Within r2SCAN0, HfTi3S8 (space group R-3m) is found to have a calculated band gap of 1.6 eV.
Within SCAN0, SnNiLuLi (space group #216) is found to have a calculated band gap of 1.3 eV.
WMoSSe3 (space group C2/m) was studied in rev-vdW-DF2, where its calculated band gap equals 0.8 eV.
Al3Y9SO2 (space group #164) (uniaxial [0001] strain of +0.75%) was studied in HSE, where its calculated band gap equals 0.0 eV.
InTeF (space group #2) was studied in vdW-DF, where its calculated band gap equals 1.0 eV.
Sn3HfS7Se (space group #160) was studied in AM05, where its calculated band gap equals 0.6 eV.
Within GGA-PBEsol, Al3Ir2Fe (space group #123) is found to have a calculated band gap of 0.0 eV.
Within mBJ, AuSrO2 (space group #12) is found to have a calculated band gap of 2.4 eV.
Within HSE, Co2Pd3Ni3 (space group Pm) is found to have a calculated band gap of 0.0 eV.
Sn2Cu2Y (space group #129) (under biaxial strain of +2% in the (001) plane, other dimensions fixed) was studied in HSE12s, where its calculated band gap equals 0.0 eV.
Cd3P2O8 (space group #2) was studied in r²SCAN, where its calculated band gap equals 3.0 eV.
Within TM, Al5NbTi6 (space group #10) (under +1.5% shear between [100] and [010]) is found to have a calculated band gap of 0.0 eV.
Co6BSiGe (space group #174) (spin polarisation off) was studied in r²SCAN, where its calculated band gap equals 0.0 eV.
Hf2TaSe6 (space group #12) was studied in HSE06+D3(BJ), where its calculated band gap equals 0.0 eV.
ZrNbSi2Bi2 (space group #99) (uniaxial [001] strain of +1.2%) was studied in SCAN, where its calculated band gap equals 0.0 eV.
Within HSE, PtSr2H4 (space group #139) is found to have a calculated band gap of 1.4 eV.
Within PBEsol+SOC, AmBr3 (americium tribromide) (space group #176) (remark: doubtful) is found to have a calculated band gap of 0.0 eV.
Within MS2, Al5GaP5As (space group #156) (under biaxial strain of -3.6% in the (0001) plane) is found to have a calculated band gap of 1.1 eV.
Ga2Cu4AgLiS8 (space group #38) (P = 10 GPa) was studied in GGA-PBEsol, where its calculated band gap equals 0.0 eV.
Within GW (G0W0@PBE), Cu2ZnCdGa2S6 (space group P1) (+2.4% biaxial strain in the (001) plane, other dimensions held) is found to have a calculated band gap of 0.8 eV.
TaNbMo8 (space group P4/m) (-1% biaxial strain in the (100) plane) was studied in r²SCAN, where its calculated band gap equals 0.0 eV.
SnBa2Se2S2 (space group #11) was studied in evGW0@PBEsol, where its calculated band gap equals 3.2 eV.
Within PBEsol+DMFT, VCo7 (space group P-6m2) is found to have a calculated band gap of 0.0 eV.
NbF5 (niobium pentafluoride) (space group #85) (P = 1.5 GPa) was studied in HSE06+D3, where its calculated band gap equals 7.1 eV.
Within HSE06+D3(BJ), C9H7P3 (space group P-1) is found to have a calculated band gap of 1.6 eV.
Within GW (G0W0@r2SCAN), Ga5N3O3 (space group #25) is found to have a calculated band gap of 3.5 eV.
Al4Ga2InSc3P10 (space group #5) was studied in HSE, where its calculated band gap equals 2.0 eV.
HfMgSi2O7 (space group #5) was studied in HSE, where its calculated band gap equals 6.8 eV.
Within DD-RSH-CAM, AgRbC2 (space group #131) is found to have a calculated band gap of 5.2 eV.
Within AM05, In2Cu2NiRhZr2 (space group #115) is found to have a calculated band gap of 0.0 eV.
NbCu3Se3Te (space group #160) was studied in GGA-PBEsol, where its calculated band gap equals 1.1 eV.
Within GGA-PBEsol, Fe2Si (diiron silicide) (space group #189) (P = 6 GPa) is found to have a calculated band gap of 0.0 eV.